Simulation summary

| Formula | Space group | System | Functional | Remark | Result |
|---|---|---|---|---|---|
| CoNi3Si4(011) slab | No. 6 | - | RPBE | - | adsorption energy of H by RPBE -0.514 eV; adsorption energy of CO by RPBE -1.08 eV; adsorption energy of H less that of CO by RPBE 0.57 eV |
| Cs2SiB4O9 | No. 5 | gap: G0W0 | G₀W₀@r2SCAN | - | computed least direct gap by G0W0, before the exciton 8.02 eV |
| hR24-tungsten triboride | - | isolated Cr impurity | r2SCAN | - | heat of solution of Cr on W's site -0.50 eV; heat of solution of Cr on W's site at saturation 0.71 eV; change of volume by one atom of Cr on W's site -2.8 Å³ |
| BaMnGaF7 | No. 15 | - | r2SCAN+U | - | density 4.92 g/cm³; energy above competing phases -4 meV/atom |
| Cs4Au(010) slab | No. 65 | - | r2SCAN+rVV10 | - | surface energy 0.1 J/m² |
| Cu7AuIn8Te16 | I-4 | - | HSEsol | - | volume 30 Å³ per atom |
| Mn31WN32 | I4/mmm | - | r2SCAN | - | largest atomic moment 3.70 μB; magnetisation 0.08 T; size of the spin polarisation at Fermi level 1 %; lead of parallel spins over the best other order -108 meV per magnetic atom |
| witherite (barium carbonate) | No. 62 | (101)-oriented surface | r2SCAN | - | surface energy 0.4 J/m² |
| Ag2CuSbSe4 | I-4 | - | r2SCAN+rVV10 | - | density 5.87 g/cm³; energy above competing phases 36 meV/atom; cohesive energy 3.16 eV/atom |
| K2Ni2C12O12·2H2O | P21/c | - | r2SCAN | the magnetic order is undecided | net magnetic moment 0.1 μB per atom |
| ScAl2CON | No. 166 | - | r2SCAN | - | density 3.51 g/cm³; energy above competing phases 24 meV/atom; cohesive energy 6.22 eV/atom |
| ZnCo3Fe8O16 | No. 115 | - | r2SCAN+U | - | net magnetic moment 1.1 μB per atom |
| Sc2Pd3Sn(11-20) slab | No. 164 | - | r2SCAN | on (11−20), next to Pd and Sc | energy of CH4's fragments side by side in r2SCAN -0.32 eV |
| PdAg6 | No. 166 | - | r2SCAN | - | net magnetic moment 0.0 μB per atom |
| VAl5(0001) slab | No. 182 | slab: large | r2SCAN | - | adsorption energy of H by r2SCAN -0.25 eV; adsorption energy of Cl by r2SCAN -1.44 eV; adsorption energy of H less that of Cl by r2SCAN 1.19 eV |
| InAsSe | No. 62 | - | r2SCAN+rVV10 | - | formation energy -0.4 eV per atom |